Computed values

## a-InGaZnO (In:Ga:Zn = 3:2:1), Ga atom (bonded to 5 O; 2.29 Å from the defect) at an O vacancy (charge +2; the missing O was bonded to 1 In, 2 Ga and 1 Zn; nearest metals In at 2.3 Å, Ga at 2.3 Å, Ga at 2.4 Å, Zn at 2.9 Å and Ga at 3.0 Å)
DFT (r2SCAN) results
remark: not checked against measurements; a learned potential made the glass; without the cell's charged background, about 0.2 eV higher per unit of positive charge; with the core hole its sign may differ
Ga 1s binding energy shift without final-state effects, relative to the Ga average in the defect-free film: 0.32 eV
defect-induced initial-state shift in the Ga 1s binding energy of the same atom: 0.25 eV

## amorphous InGaO_x (In/Ga = 2/1), O atom (bonded to 4 In; 3.98 Å from the defect) at an O vacancy holding one H (charge +1; as H on metal; the missing O was bonded to 3 In and 1 Ga; nearest metals In at 2.2 Å, In at 2.2 Å, In at 2.2 Å, Ga at 2.3 Å and Ga at 4.0 Å)
HSE06 on r²SCAN geometries results
remark: such values missed their lab check; a learned potential made the glass
C_Q(¹⁷O): 1.60 MHz

## amorphous GaZnO_x (Ga/Zn = 5/1), Ga atom (bonded to 4 O at 1.83 to 1.88 Å), quenched sample no. 4, free of defects
r²SCAN with semicore states results
remark: such values missed their lab check; a learned potential made the glass
⁷¹Ga C_Q: -15.8 MHz

## dimer-reconstructed (100) face of Si0.5Ge0.5 with OH bound to each dimer's silicon atom and H to its germanium partner, alternating sides along the row, etch step (*Ge)2(*GeH)Si(OH) + H2O(g) + H2O(g) → (*Ge)(*GeH)Si(OH)2 + *GeH + H2O(g) (H2O breaking the Si-Ge back bond, with a second H2O as the proton's relay), fourfold-coordinated Si, initially 1.66 Å from O and 2.39/2.39/2.46 Å from its Ge neighbors, 2.39 Å bond dissociates, 1.22 nm² simulation cell
r²SCAN+rVV10 results
remark: one random arrangement of the alloy
lower bound on the wavenumber of the unstable (imaginary) mode at the TS: 532 1/cm

## SiMe3(NMe2) adsorbed on GaAs(100)-(2×2), ending in As dimers with one H each, coverage 0.78 per nm², reacted: SiC5H16N (with H from the surface, unbound)
RPBE-D3//r²SCAN+rVV10 results
remark: not checked against measurements; other products may be lower
reactive adsorption energy from the gas (negative if exothermic): -0.71 eV

## Si(100)-2×1 fully covered by Br-Si-Si-Br dimers, one impact of a neutral 75 eV Ar atom, θ_in = 0°, aimed 0.1 Å from the topmost atom, here Br, along a line 0.10 Å from Br 2.1 Å above the top and 0.70 Å from Si in the top level, surface at 0 K, depth below the host's top atom, negative if above
r²SCAN molecular dynamics results
remark: one trajectory, not a mean
projectile kinetic energy at 0.7 fs: 75.01 eV
projectile kinetic energy at 4.1 fs: 74.98 eV
projectile kinetic energy at 7.5 fs: 74.33 eV
projectile kinetic energy at 11 fs: 69.25 eV
projectile kinetic energy at 14.8 fs: 36.84 eV
projectile kinetic energy at 16.6 fs: 7.77 eV

## AlN(10-10), with one NH2 on each top Al and one H on each top N, reaction N-AlCl2* + NH2 → N-AlCl(NH2)* + Cl (ligand's substitution by a radical; following N-H* + AlCl3 → N-AlCl2* + HCl; the grafted Al is bonded to one N and two NH2 of the surface), 0.93 nm² cell
RPBE//r²SCAN+rVV10 results
remark: not checked against measurements; a barrierless path may exist
E_act (adsorbed reactants → TS): 0.62 eV
E_TS relative to the separated reactants: 0.59 eV
reverse activation energy relative to the adsorbed products: 0.84 eV
largest energy rise from any state to any later state along the reaction coordinate, including product desorption: 1.01 eV

## lone Ru ad-atom on Ir(100)
transition-state theory on r²SCAN+rVV10 results
remark: this method missed its lab check on barriers; the prefactor is assumed, and may be tenfold off
rate constant k_ex(25 °C) per path for exchange with a surface atom: 0.00015 s⁻¹
rate constant k_ex(100 °C) per path for exchange with a surface atom: 0.28 s⁻¹
rate constant k_ex(250 °C) per path for exchange with a surface atom: 1500 s⁻¹
rate constant k_ex(400 °C) per path for exchange with a surface atom: 180000 s⁻¹

## CH3CH2O on the (110) surface of molybdenum precovered with 4.5 N(CH3)2 species per nm², supercell area of 1.12 nm²
rev-vdW-DF2 results
remark: the layer rearranges into a higher form than its reference, and a lower one may exist
nearest surface Mo distance from adsorbate O: 2.13 Å
d_C–H of the adsorbed species: 1.10 Å
d(C–C) in the adsorbate: 1.51 Å
d_C–O of the adsorbed species: 1.45 Å

## SiH4 adsorbed on Si-terminated MnP-type RhSi(011) (axes b < a < c) precovered with 4.4 CH2CHCH2 per nm², supercell area of 1.58 nm²
r²SCAN+rVV10//rev-vdW-DF2 results
remark: the same calculation in rev-vdW-DF2 missed its lab check on clean surfaces; it binds differently on the clean surface
ΔE_ads relative to the clean surface (positive = weaker adsorption): 0.26 eV

## F-43m AlP with [O_P] = 1.5×10²¹ cm⁻³ (6.25% of P sites), neutral dopants in a periodic supercell, lattice constants fixed at the undoped r2SCAN values, 3m site symmetry, without SOC
LAK on r²SCAN geometries results
remark: not checked against measurements; one dopant per cell can't show mixed charge states
number of itinerant carriers in the host bands per dopant: 0.00

## gas-phase dissociative electron attachment e⁻ + MoMeCl5 → MoCl5 + CH3⁻
CCSD(T)//ωB97X-D3(BJ) results
remark: not checked against measurements; some of this molecule's thresholds have a large triples correction
thermochemical threshold E_th(0 K): 0.51 eV

## bare (100) face of Al, one impact of a neutral 25 eV Ar atom, incidence along the surface normal, impact parameters of 1.06 Å and 1.96 Å with respect to two first-layer Al atoms, surface temperature 0 K, depth counted downward from the top host atom
r²SCAN molecular dynamics results
remark: one trajectory, not a mean
distance from the impinging particle to its closest neighbor after 1.2 fs of simulation time: 3.87 Å
distance from the impinging particle to its closest neighbor after 7.1 fs of simulation time: 3.25 Å
distance from the impinging particle to its closest neighbor after 13 fs of simulation time: 2.65 Å
distance from the impinging particle to its closest neighbor after 19.1 fs of simulation time: 2.09 Å
distance from the impinging particle to its closest neighbor after 25.8 fs of simulation time: 1.69 Å
distance from the impinging particle to its closest neighbor after 27.3 fs of simulation time: 1.66 Å

## α-quartz SiO2(10-10) with 7.6 vicinal silanols per nm², etch step (*O)2Si(OH)2 + H2O(g) + H2O(g) → (*O)Si(OH)3 + *OH + H2O(g) (H2O breaking the Si-O back bond, with a second H2O as the proton's relay; once the site has reacted with 1 H2O), 1.31 nm² cell
HSE06-D3(BJ)//r²SCAN+rVV10 with a CCSD(T) cluster correction results
remark: not checked against measurements
E(slab with both reactants co-adsorbed) − E(slab) − ΣE(isolated molecules): -1.29 eV
ΔE_rxn with reactants and products at infinite separation: 0.30 eV
ΔE (separated reactants → adsorbed products): -0.11 eV

## initially bare bixbyite-type Y2O3(111) after O → 2 Br exchange at 6.2 O sites per nm², reaction O(surface) + 2 HBr(g) → 2 Br(surface) + H2O(g), 1.94 nm² supercell
RPBE//r²SCAN+rVV10 results
remark: not checked against measurements; a rebuilt layer, which a real surface needn't reach
mean differential reaction energy over the range from zero to this coverage: -1.15 eV
coverage-averaged reaction energy, 4.6 nm⁻² → this coverage: 0.04 eV

## F-43m GaSb with [Te_Sb] = 1.1×10²¹ cm⁻³ (6.25% of Sb sites), periodic doping, neutral charge state, lattice vectors held at pristine r2SCAN+rVV10 values, SOC off
HSE06 on r²SCAN geometries results
remark: this method missed its lab check; the sampled k-points may miss some valleys
optical band gap widening (undoped host, same electron concentration, jellium background): 0.650 eV
optical effective mass for the same electron doping modelled by a uniform neutralising background instead of dopants: 0.201 m0
bare plasma frequency ω_p of the dopant-free host with equally many electrons in jellium: 2.75 eV

## the reaction SiH3Cl* → SiH2Cl* + H* on Si-terminated tetragonal WSi2(112) precovered with 9.6 Si per nm², 1.24 nm² cell
r²SCAN+rVV10//rev-vdW-DF2 results
remark: the same calculation in rev-vdW-DF2 missed its lab check on clean surfaces' barriers; the surface itself rearranges
reaction barrier measured from the adsorbed reactant: 0.37 eV
activation barrier for the back reaction starting from separately adsorbed products: 1.45 eV
apparent activation barrier, referenced to the gas-phase reactant: -0.21 eV

## reactant complex of the gas-phase protolysis Cu(dmap)2 + HCOOH → Cu(HCOO)(dmap) + Hdmap, doublet; Hdmap: 1-dimethylamino-2-propanol, dmap: 1-dimethylamino-2-propoxide
r²SCAN-D4//ωB97X-D3(BJ) results
remark: not checked against measurements
298 K enthalpy referenced to the isolated reactants: -73.1 kJ mol⁻¹

## P-for-W substitution in a freestanding 2H-phase WSe2 monolayer
hybrid DFT (HSE06) results
remark: not checked against measurements
formation energy when neutral (from black P and bcc W): 4.65 eV

## aqueous cleavage of the Si-O bond of Si(OH)2F-OH by HO2⁻ (keeping its O-O bond), associative attack at 1 molar etchant, with 3 more water molecules included explicitly
B3LYP-D4/C-PCM results
remark: this method missed its lab check
G(top) − G(bottom) at 25 °C for the two points that set the ωB97M-V barrier: 48.5 kJ mol⁻¹

## aqueous conversion of [Co(C4H5O6)(H2O)4]²⁺ (octahedral, singlet, ligand bound by 1 alcohol OH and 1 carboxyl O, protonated at alcohol O, carboxyl O and coordinated alcohol O) to [Co(C4H5O6)(H2O)5]²⁺ (octahedral, singlet, ligand bound by 1 carboxyl O, protonated at alcohol O ×2 and carboxyl O), balanced by liquid water; ligand, in any protonation state: L-tartrate
LC-ωPBE-D3(BJ)/SMD//B3LYP-D4 with no outer waters results
remark: not checked against measurements
ΔG° at 25 °C: 21.8 kJ mol⁻¹

## monoclinic (P21/c) Hf0.25Zr0.75O2 with Si on 3.12% of the cation sites, stress-free, one quasi-random Zr24Hf7SiO64 cell
DFT (r2SCAN) results
remark: not checked against measurements
mean electronic dielectric constant: 4.72

## Zn-Zr co-doped h-BN-like Al0.75Sc0.25N (2.08% Zn, 2.08% Zr of cation sites), constrained to be planar, 0 GPa, Al34Sc12ZrZnN48 quasirandom supercell, single configuration
DFT (r2SCAN) results
remark: not checked against measurements
a-axis lattice parameter: 3.408 Å
c-axis lattice parameter: 4.292 Å

## Ta(110) (clean surface), surface Ta atom (bonded to 10 Ta, and to N of the adsorbate; 0.3 Å above the adsorbate-free surface's top heavy atom; one of 2 alike) beside intact adsorbed SiMe2(NMe2)2, 0.81 nm⁻² coverage
PBEsol ΔSCF on r²SCAN+rVV10 geometries results
remark: its lab check passed, but had no case like this; at best metastable, as a reacted form is lower
Ta 4f7/2 BE (vs. E_F, one-point calibration to experiment): 22.22 eV
ΔE_B(Ta 4f7/2) relative to the substrate line: 0.66 eV

## thermal ALD of NiAl on Al-terminated NiAl(100) from NiCp(NO), then AlCl3, then H2, doses: 10 Pa for 2 s then 100 Pa for 10 s then 100 Pa for 10 s, with 5 s purges
a mean-field microkinetic model on optB88-vdW//rev-vdW-DF2 (worse than guessing on published processes) results
remark: this model missed its lab check; growth from the precursor alone may be false; the precursor already loosens a ligand as it lands; the model has no sink for the precursor's carbon, so any that stays limits growth; saturation is unsure, as dense layers rebuild the surface; no growth of NiAl, with solid AlN favoured; that may be false, as this functional puts deposition too far uphill
net growth per cycle of aluminum at a deposition temperature of 100 °C: 0.00 atoms/nm²
net growth per cycle of nickel at a deposition temperature of 100 °C: 0.00 atoms/nm²
net growth per cycle of aluminum at a deposition temperature of 200 °C: 0.00 atoms/nm²
net growth per cycle of nickel at a deposition temperature of 200 °C: 0.00 atoms/nm²
net growth per cycle of aluminum at a deposition temperature of 400 °C: 0.0076 atoms/nm²
net growth per cycle of nickel at a deposition temperature of 400 °C: 0.012 atoms/nm²

## a-InGaZnO (In:Ga:Zn = 5:1:3), O atom (neighbours Zn at 1.92 Å (which has 3 O), In at 2.08 Å (5 O), In at 2.15 Å (5 O), In at 2.57 Å (5 O); 2.55 Å from the defect) at an O vacancy holding one H (charge -1; as H on metal; the missing O was bonded to 4 In; nearest metals In at 1.7 Å, In at 1.8 Å, In at 2.2 Å, In at 2.4 Å and Zn at 3.2 Å)
DFT (r2SCAN) results
remark: not checked against measurements; a learned potential made the glass; it may ionize in a larger cell; metals trap two of the electrons, and in HSE06 such forms are almost never as stable as charge +1; without the cell's charged background, about 0.2 eV higher per unit of positive charge; with the core hole its sign may differ
O 1s binding energy shift without final-state effects, relative to the O average in the defect-free film: -0.62 eV
defect-induced initial-state shift in the O 1s binding energy of the same atom: -0.36 eV

## monolayer TiOBr2 (NbOI2 type), antipolar arrangement with alternate cell rows inverted, constrained to the polar-phase lattice
r²SCAN+rVV10 results
remark: not checked against measurements
ΔE relative to the polar phase: 0.3 meV per 8-atom cell

## amorphous In-Zn oxide (In:Zn = 2:1), O atom (neighbours Zn at 1.97 Å (which has 4 O), In at 2.20 Å (5 O), In at 2.27 Å (7 O), In at 2.37 Å (6 O); 2.76 Å from the defect) at an O vacancy (charge +2; the missing O was bonded to 3 In; nearest metals In at 2.1 Å, In at 2.6 Å, In at 3.4 Å, In at 3.5 Å and In at 3.5 Å)
r²SCAN with a full core hole results
remark: such values missed their lab check; a learned potential made the glass
O K-edge XANES onset shift (same atom, with defect minus without): -0.33 eV
centre-of-gravity shift of the O K-edge absorption spectrum with respect to the same atom in the defect-free cell: -0.07 eV

## zinc blende AlN with Mg on 18.8% of the cation sites and compensating vacancies on 6.25% of the N sites, stress-free, one quasi-random Al39Mg9N45 cell
r²SCAN+rVV10 results
remark: not checked against measurements
a-axis lattice parameter: 4.451 Å

## bare β-Si3N4 (0001) surface, C atom (bonded to H and 2 C, and to Si of the surface; C-C 1.48 Å, C-surface Si 1.93 Å) of adsorbed MgCp2 (with a ligand detached from its metal), 0.67 nm⁻² coverage
r²SCAN+rVV10 results
remark: the surface is metastable, as it has a lower form; partly dissociated, with a bond stretched by over 18%; at best metastable, as a reacted form is lower
bonded C–H distance: 1.10 Å
z coordinate relative to the highest non-hydrogen atom of the slab without adsorbate: 1.5 Å

## TiSi2O6 with an amorphous structure, reaction Si-O + NH3 → Si-NH2 + H-O of one molecule with one Si-O bond, lowest identified by screening such bonds
rev-vdW-DF2 on r²SCAN+rVV10 geometries results
remark: the same calculation in r2SCAN+rVV10 missed its lab check on reaction energies; a learned potential made the glass; the search is unsure in glasses with a metal; includes a lasting rearrangement of the glass
reaction energy ΔE referenced to the isolated molecule and the bare glass, negative if favorable: -0.55 eV

## cubic diamond (C), oxygen-vacancy complex (O_C–V_C), μ_tot(q = 0) = 2 μB, μ_tot(q = -1) = 3 μB
hybrid DFT (HSE06) results
remark: the spin is unsure; such values missed their lab check
full width at half maximum of the emission band at 0 K for hole capture at charge -1: 0.37 eV